Simulation summary

Q: What does DFT-LDA give for a (111)-stacked superlattice of perovskite-structured SrTiO3 and BaTiO3 (3 and 1 cation planes in turn, stress-free, space group P1, pseudocubic axes a ≤ b ≤ c, single domain at 0 K and fixed strain) (remark: the same calculation in r2SCAN+rVV10 missed its lab check; a very soft mode makes the permittivity uncertain normal to the layers; functionals disagree over twofold along one direction; the cell is polar, so this may be a frozen ferroelectric's response; omits the quantum motion that keeps real SrTiO3 non-polar)?
A: The mean static permittivity is 600, the static permittivity normal to the layers is 740, the static permittivity along a is 770, the static permittivity along b is 620 and the static permittivity along c is 396.

Q: What does r2SCAN+rVV10 give for Hf0.5Zr0.5O2 in the polar orthorhombic phase (space group Pca2_1, No. 29) with uncompensated V_O on 3.12% of O sites ((111) film at 0% biaxial strain, one quasi-random Hf16Zr16O62 cell) (remark: not checked against measurements)?
A: The mean static permittivity (at fixed strain) is 22.9, the static permittivity normal to the film (at fixed strain) is 22.9, the mean optical permittivity is 5.29, the static permittivity along the long axis a (at fixed strain) is 20.4, the static permittivity along b (at fixed strain) is 24.7 and the static permittivity along the polar axis c (at fixed strain) is 23.6.